Simulation summary

a single W adatom on Ru(0001) with Ga in a quarter of its top layer | r2SCAN+rVV10 (remark: not checked against measurements; the slab's magnetism may be an artefact; the added element's arrangement is assumed) | lowest hopping diffusion barrier 1.385 eV
lone Ni adatom on 1.5% biaxially compressed Al(111) | r2SCAN+rVV10 (remark: not checked against measurements) | lowest hopping diffusion barrier 0.049 eV | Ea (exchange mechanism, adatom with surface atom) 0.563 eV